Calculated properties

With HISS, we obtain for near-interface C_O in a-SiO2/a-InGaZnO4 (model 2) (1.7 Å into the amorphous SiO2 from interface 1) (remark: one site in one model; includes a wider rearrangement of the stack; an unsure charge correction; the same calculation in HSE06 missed its lab check) a defect level (+4/+1) above E_V of a-InGaZnO4 of 2.42 eV.

Calculations on N on O's site with added F near the interface of amorphous Al2O3 on amorphous InGaZnO4 (0.2 Å into the amorphous InGaZnO4 from interface 1) with DFT-HSE06 (remark: one site in one model; one charge is only metastable; the glass itself may hold the carrier; includes a wider rearrangement of the stack; its depth differs with its charge; this method missed its lab check) yield a defect level (+4/+3) above E_V of a-InGaZnO4 of 2.88 eV and a defect level (+3/+2) above E_V of a-InGaZnO4 of 2.83 eV.